First-principles data

Calculations on monoclinic ordered NaGaS0.5Se1.5 (space group #5) with HISS yield an electron effective mass of 0.25 m₀.
Calculations on rhombohedral ordered AlAs0.8Sb0.2 (space group #160) with r2SCAN yield an electron effective mass of 0.33 m₀.
Calculations on MgSc2HfO6 (space group R3) with HSE06 yield an electron effective mass of 1.83 m₀.
Calculations on orthorhombic ordered Mg0.2Zn0.8Se0.8Te0.2 (space group #44) with r2SCAN yield an electron effective mass of 0.14 m₀.
Calculations on monoclinic ordered Ba2CdSb1.5P0.5 (space group #8) with PBEsol yield an electron effective mass of 0.75 m₀.
Calculations on monoclinic B2Al2PSb2As (space group #5) with r2SCAN yield an electron effective mass of 0.22 m₀.
Calculations on trigonal CsCu3SSe (space group #156) with HSE03 yield an electron effective mass of 0.47 m₀.
With r2SCAN, we obtain for hexagonal LiBeAs (space group #186) an electron effective mass of 0.40 m₀.
Calculations on Pb7S2Se2Te3 (space group C2/m) with r2SCAN (remark: doubtful) yield an electron effective mass of 0.17 m₀.
With r2SCAN, we obtain for CaGaH5 (space group F-43m) an electron effective mass of 0.43 m₀.
With PBEsol+D3, we obtain for cubic Sr2AuP (space group #225) an electron effective mass of 0.13 m₀.
With r2SCAN, we obtain for monoclinic Ca3MgC6 (space group #6) an electron effective mass of 0.81 m₀.
Calculations on LuCuSnS3 (space group P21/m) with PBEsol yield an electron effective mass of 0.44 m₀.
With optB88-vdW, we obtain for monoclinic Bi2Si2O7 (space group #12) an electron effective mass of 0.70 m₀.
Calculations on monoclinic ordered In0.6Ga0.4P0.4Sb0.6 (space group #5) with r2SCAN+D3(BJ) yield an electron effective mass of 0.04 m₀.
With r2SCAN, we obtain for ZnCN2 (space group R-3m) an electron effective mass of 0.67 m₀.
Calculations on monoclinic SrAlSiP3 (space group #4) with vdW-DF3-opt1 yield an electron effective mass of 0.67 m₀.
Calculations on orthorhombic MgCd2Zn3S6 (space group #25) with PBEsol yield an electron effective mass of 0.17 m₀.
With r2SCAN, we obtain for monoclinic Sr2ThLi2Te5 (space group #12) an electron effective mass of 0.51 m₀.
Calculations on BeCd2Zn2Te5 (space group R3m) with HSE06 yield an electron effective mass of 0.13 m₀.
With AK13, we obtain for CaSnN2 (space group I-42d) an electron effective mass of 0.45 m₀.
With HSE06, we obtain for orthorhombic AuGaSSe (space group #24) an electron effective mass of 0.09 m₀.
With r2SCAN, we obtain for orthorhombic C3Ge2Si (space group #44) an electron effective mass of 0.39 m₀.
Calculations on BiSbO4 (space group I41/a) with r2SCAN+D3(BJ) yield an electron effective mass of 0.73 m₀.